Zn2CrTa2O8 (space group P-1) by r2SCAN+U => density 7.48 g/cm^3, energy above the convex hull of competing phases 73 meV/atom
Sr(IO3)2 (space group P21) by r2SCAN+rVV10 => density 5.31 g/cm^3, cohesive energy (E_coh) 3.60 eV/atom; vs expt.: Sr(IO3)2 (P-1): density = 5.04 g/cm³
Li3MgB6C6 (space group P-31m) by DFT (r2SCAN) => density 2.18 g/cm^3, energy above the convex hull of competing phases 62 meV/atom, cohesive energy (E_coh) 5.85 eV/atom, DOS at the Fermi level 0.21 per eV per atom
CsTaW₆SbO₂₄(NO₂) (space group R3) by r2SCAN+U => density 5.94 g/cm^3, energy above the convex hull of competing phases 41 meV/atom
ZnIn₃AsS₄ (space group P1) by r2SCAN+rVV10 => density 4.52 g/cm^3, energy above the convex hull of competing phases 43 meV/atom, cohesive energy (E_coh) 3.47 eV/atom
stannite-type Cu₂ZnGeTe₄ by DFT (r2SCAN) => density 5.92 g/cm^3, energy above the convex hull of competing phases 12 meV/atom, cohesive energy (E_coh) 3.01 eV/atom, DOS at the Fermi level 0.04 per eV per atom; vs expt.: density = 6.067 g/cm³ (stannite, 300 K, X-ray)
LiCuS (space group R-3m) by r2SCAN+D4 => density 4.01 g/cm^3, energy above the convex hull of competing phases 53 meV/atom
Rb₃O (space group P-3m1) by optB86b-vdW => density 2.61 g/cm^3, energy above the convex hull of competing phases 100 meV/atom, DOS at the Fermi level 0.27 per eV per atom
KNiOF₂ (space group P4₂/mmc) by DFT (r2SCAN) => density 4.11 g/cm^3, energy above the convex hull of competing phases 202 meV/atom, cohesive energy (E_coh) 4.00 eV/atom, DOS at the Fermi level 0.15 per eV per atom
ZnGeAs₂ (space group P-4m2) by r2SCAN+rVV10 => density 5.37 g/cm^3, cohesive energy (E_coh) 3.16 eV/atom, DOS at the Fermi level 0.023 per eV per atom; vs expt.: ZnGeAs2 (chalcopyrite, I-42d): density = 5.327 g/cm³ (X-ray)
NbGaSn₂ (space group I-42d) by r2SCAN+rVV10 => density 7.55 g/cm^3, energy above the convex hull of competing phases 616 meV/atom, cohesive energy (E_coh) 3.75 eV/atom, DOS at the Fermi level 0.70 per eV per atom
Ta2CBi2S2 (space group R-3m) by vdW-DF3-opt2 => density 10.06 g/cm^3, DOS at the Fermi level 0.41 per eV per atom
Ti₂Nb₃Cd₅ (space group Amm2) by DFT (r2SCAN) => density 8.01 g/cm^3, energy above the convex hull of competing phases 38 meV/atom, cohesive energy (E_coh) 3.39 eV/atom, DOS at the Fermi level 0.70 per eV per atom
CuAu-I ordered InGaAs₂ (space group P-4m2) by DFT (r2SCAN) => density 5.44 g/cm^3, energy above the convex hull of competing phases 24 meV/atom, cohesive energy (E_coh) 3.14 eV/atom
Sc₃AsSe₂ (space group R-3m) by DFT (r2SCAN) => density 4.93 g/cm^3, energy above the convex hull of competing phases 7 meV/atom, cohesive energy (E_coh) 5.11 eV/atom, DOS at the Fermi level 0.47 per eV per atom
Ti₇TaN₈ (space group Fm-3m) by DFT (r2SCAN) => density 6.76 g/cm^3, energy above the convex hull of competing phases 30 meV/atom, cohesive energy (E_coh) 6.78 eV/atom, DOS at the Fermi level 0.39 per eV per atom